First-principles data

When monoclinic Ca2 Cl2 O2 (C2/m) is calculated with r2SCAN+rVV10, the ΔE_f is -2.49 eV/atom.

We ran HSE06+D3 on trigonal As5 Br1 Cl2 Ga5 H5 I2 (P3m1) and found that its ΔE_f is -0.40 eV/atom.

When Pt2Si (P-62m) is calculated with r2SCAN, the ΔE_f is -0.65 eV/atom. As measured, Pt2Si (I4/mmm) has a formation enthalpy of -213 kJ/mol (298 K).

We ran r2SCAN on AuHg2 (I4/mcm) and found that its ΔE_f is 0.01 eV/atom.

When monoclinic ordered Cs1.5Rb0.5PbGe (C2) is calculated with r2SCAN, the ΔE_f is -0.33 eV/atom.

When cubic Al1 Mg1 Mn1 Ni1 (F-43m) is calculated with r2SCAN, the ΔE_f is -0.19 eV/atom.

We ran optB86b-vdW on rhombohedral Al1 S1 (R-3m) and found that its ΔE_f is -0.94 eV/atom.

We ran r2SCAN on hexagonal Mg2 N2 O1 Ta1 (P6_3/mmc) and found that its ΔE_f is -1.85 eV/atom.

We ran r2SCAN on tetragonal As2 Hg1 Mg2 (I4_1/acd) and found that its ΔE_f is -0.43 eV/atom.

When orthorhombic Mg3 Sc1 Si4 (Pmm2) is calculated with r2SCAN, the ΔE_f is -0.23 eV/atom.

When rhombohedral Hf1 Ir3 Os1 Sb4 Ti3 (R3m) is calculated with r2SCAN, the ΔE_f is -0.81 eV/atom.

We ran HSE06 on orthorhombic O6 Pb1 Ta1 Tl1 Zr1 (Aem2) and found that its ΔE_f is -2.41 eV/atom.

When Pd2Ga2O7 (C2/m) is calculated with r2SCAN, the ΔE_f is -1.18 eV/atom.

When cubic Be3 Ga1 Ni4 (Im-3m) is calculated with PBEsol, the ΔE_f is -0.41 eV/atom.

When tetragonal Ag3 Ti4 (I4/mmm) is calculated with r2SCAN, the ΔE_f is -0.05 eV/atom.

When rhombohedral Ag3 Al3 Zn5 (R3m) is calculated with r2SCAN, the ΔE_f is 0.00 eV/atom.

When hexagonal Se1 Ti1 (P-6m2) is calculated with r2SCAN+D4, the ΔE_f is -1.31 eV/atom. In experiments on Se1 Ti1 (phase not stated), the formation enthalpy is -222 kJ/mol (298.15 K, provisional value, uncertainty 42 kJ/mol, phase homogeneity range uncertain, calorimetry).

We ran r2SCAN on tetragonal Al4 Pt1 Si2 Sr1 (P4/mmm) and found that its ΔE_f is -0.62 eV/atom.

We ran r2SCAN+rVV10 on LiInGaGeSb (R3m) and found that its ΔE_f is -0.25 eV/atom.

We ran r2SCAN on trigonal Mg6 N1 Sc2 (P-3m1) and found that its ΔE_f is -0.49 eV/atom.

We ran r2SCAN+rVV10 on orthorhombic Au1 Cs1 Mn3 Te4 (Ima2) and found that its ΔE_f is -0.65 eV/atom.

When monoclinic N6 Si5 (P2_1/m) is calculated with r2SCAN, the ΔE_f is -1.01 eV/atom.

When Mg2Sc4Zr3N9 (Immm) is calculated with r2SCAN, the ΔE_f is -1.92 eV/atom.

When hexagonal Os1 P1 Ti1 (P-62m) is calculated with r2SCAN+rVV10, the ΔE_f is -0.92 eV/atom.